DFT results

crystal & space group & case & theory & remark & density of states within about 0.4 eV of the Fermi energy [states/eV per atom] \\
\hline
trigonal NbWS2Se2 & #156 & arsenic dopant on a selenium site (As(Se)) (site 3 of 4), 1 in every 16 substituted & DFT-HSE06 & doubtful: the cells may differ in a second way, such as a distortion that only some of them made, so their differences needn't come from the stated change & 0.295 \\
monoclinic La3Ni8Sn intermetallic & #8 & neutral nickel monovacancy (V(Ni)) (site 1 of 4), calculated in a cell of 36 atoms & DFT-r2SCAN & - & 0.684 \\
tetragonal calcium rhodium gallium germanide (CaRh2GaGe) & #107 & neutral calcium monovacancy (V(Ca)), calculated in a cell of 25 atoms & EV93 & - & 0.417 \\
rhombohedral lanthanum tin oxide (La6SnO12) & #148 & neutral oxygen monovacancy (V(O)) (next to 1 Sn), calculated in a cell of 38 atoms & HSEsol & - & 0.713 \\
tetragonal calcium lanthanum selenide (CaLaSe2) & #123 & - & HSEsol & - & 0.282 \\
L12 AuCu3 & #221 & beryllium dopant on a copper site (Be(Cu)), 1 in every 24 substituted & r2SCAN+SOC & doubtful & 0.292 \\
Y3Zn & P4/mmm & Cd substituting for Zn, 1 in 8 & DFT-r2SCAN & - & 1.223 \\
trigonal TaPt3Se6Te2 & #156 & neutral selenium monovacancy (V(Se)) (site 1 of 6), calculated in a cell of 36 atoms & HSE06+D3(BJ) & - & 0.202 \\
Ge2SiC & R3m & Ga substituting for Si (next to 3 C and 1 Si), 12.5% Ga & optB86b-vdW & - & 0.126 \\
tetragonal calcium aluminum oxide (Ca2AlO4) & #139 & zinc dopant on an aluminum site (Zn(Al)), 1 in every 5 substituted & GAM & - & 0.603 \\
tetragonal Sc2TiNi9 intermetallic & #123 & neutral boron interstitial defect (B(i)), calculated in a cell of 48 atoms & DFT-r2SCAN & - & 0.710 \\
TaWMo2Se8 & Cm & neutral Mo interstitial, 24-atom cell & r2SCAN+rVV10 & doubtful: the cells may differ in a second way, such as a distortion that only some of them made, so their differences needn't come from the stated change & 0.220 \\
monoclinic Sn2Si5C6Ge & #8 & gallium dopant on a silicon site (Ga(Si)) (site 2 of 5), Ga doping level: 20% & DFT-HSE06 & - & 0.128 \\
Zr3Cu4Ge2 & P31m & Pt substituting for Cu (9-fold site), 1 in 12 & DFT-PBEsol & - & 0.417 \\
tetragonal Co2NiAl3 intermetallic & #123 & neutral nitrogen interstitial defect (N(i)), calculated in a cell of 24 atoms & DFT-HSE06 & - & 0.305 \\
cubic W3Mo intermetallic & #225 & - & DFT-HSE06 & doubtful & 0.385 \\
monoclinic Ca2Cu2Sn intermetallic & #15 & - & DFT-HSE06 & - & 0.261 \\
orthorhombic hafnium iron boride (HfFeB4) & #65 & - & r2SCAN+SOC & - & 0.308 \\
monoclinic Sr2Au6AgZn intermetallic & #12 & neutral gold monovacancy (V(Au)) (site 2 of 2), calculated in a cell of 30 atoms & DFT-HSE06 & - & 0.319 \\
monoclinic yttrium carbide (YC) & #12 & - & HSEsol & - & 0.441 \\
tetragonal Mg14InSn intermetallic & #123 & neutral magnesium monovacancy (V(Mg)) (site 1 of 5), calculated in a cell of 32 atoms & WC & doubtful & 0.391 \\
rhombohedral platinum telluride (PtTe) & #166 & selenium dopant on a tellurium site (Se(Te)), 1 in every 26 substituted & HISS & - & 0.347 \\
hexagonal NbAu2 intermetallic & #191 & antimony dopant on a niobium site (Sb(Nb)), Sb doping level: 25% & DFT-r2SCAN & - & 0.483 \\
triclinic La6As2P3Se & #2 & neutral phosphorus monovacancy (V(P)) (site 1 of 2), calculated in a cell of 36 atoms & DFT-r2SCAN & - & 0.326 \\